Compound, System, Method, Remark, Result
reaction AlBr* + H* → Al* + HBr* on Al-terminated D023-ZrAl3(110), -, harmonic transition-state theory on r2SCAN+rVV10//rev-vdW-DF2, "the same calculation in rev-vdW-DF2 missed its lab check on barriers; the path's real top is probably higher; only an estimate, as no saddle converged", "base-10 logarithm of the per-site forward rate constant in s⁻¹ at 200 °C and unit coverages -5.2; base-10 logarithm of the per-site forward rate constant in s⁻¹ at 300 °C and unit coverages -1.8; base-10 logarithm of the per-site forward rate constant in s⁻¹ at 400 °C and unit coverages 0.6; log10 of the site-normalized backward rate constant in s⁻¹ at unit coverages, 300 °C 12.3"
W(100) with subsurface interstitial C, "1.2 C atoms/nm², lowest-energy site 2.15–4.3 Å below the surface", RPBE on rescaled rev-vdW-DF2 geometries, the same calculation in rev-vdW-DF2 missed its lab check on pure metals, ΔE_abs of C vs. gas-phase CH4 − 2 H2 (negative = exothermic) 3.02 eV; ΔE vs. C(ads) 2.94 eV
polar orthorhombic (Pca21) HfO2 with Ti on 12.5% of the cation sites, "clamped to the polar phase's (111) plane at -2% biaxial strain, in its own lowest orientation, one quasi-random Hf28Ti4O64 cell", DFT-LDA, not checked against measurements, energy relative to the polar o-phase (Pca2_1) film 0.0 meV per formula unit
the reaction Ir(acac)(CO)2* → Ir(CH3C(O)CC(CH3)O)(CO)2* + H* on Ir(111) precovered with 11.2 Al per nm², "1.61 nm² cell, acac: acetylacetonate", rev-vdW-DF2, "this method missed its lab check on clean surfaces' barriers; the surface itself rearranges; a bond is so stretched that an adsorbate may be little more than its pieces; the layer rearranges into a higher form than its reference, and a lower one may exist; it may split as it lands; the barrier may be far too high, as the path may not begin at the reactant's lowest pose; the search may have missed a lower arrangement of the layer; the barrier may be too low, as DFT didn't follow the whole path", activation energy from the adsorbed reactant 1.25 eV
bare Ru(0001) surface, "Mo atom (bonded to 4 N, and to Ru of the surface) of intact adsorbed Mo(NtBu)2(NMe2)2, coverage 0.63 × 10¹⁴ cm⁻²", r2SCAN+rVV10, "partly dissociated, with a bond stretched by over 18%", "shortest Mo–N bond 1.91 angstrom; longest Mo–N bond length 2.43 angstrom; Mo–Ru(surf) bond length 2.32 angstrom; height along the surface normal, measured from the adsorbate-free slab's topmost heavy atom 2.1 angstrom"
reaction AlH2(EtCp)* → AlH2* + (EtCp)* on Al-terminated NiAl(100), -, rev-vdW-DF2, "this method missed its lab check; an adsorbate's ring lies on the surface, and has nearly left its metal; the barrier may be far too high, as the top wasn't joined to the reactant; no saddle, as the path falls straight to the products", "forward barrier on the proposed reaction coordinate, measured from the adsorbed reactant 0.31 eV"
ferroelectric orthorhombic hafnium oxide, "Si_Hf-C_O, charge +4, at a 4-fold site of O, C1 symmetry, local vibrational mode: the 3rd highest of 5", HSE06 at r2SCAN's lattice, "its lab check passed, but had no case like this", harmonic vibrational wavenumber 914 cm-1
cubic yttrium oxide, "Ge_Y-Ge_Y, charge +1, spin 1/2, on the Y site with 6 O at a mean 2.28 Å and the Y site with 6 O at a mean 2.28 Å, about C1 symmetry, nucleus: O with 3 Y at 2.17 to 2.23 Å, 2.6 Å from the atom with the most spin", PBEsol on HSE06 geometries, this charge is never the stable one, ¹⁷O isotropic hyperfine coupling constant -37.1 MHz; A_dip(¹⁷O) (A∥ = A_iso + 2A_dip) -10.2 MHz; ¹⁷O quadrupolar coupling constant C_Q -2.12 MHz; N↑ − N↓ in the atom's Voronoi cell 0.083 electrons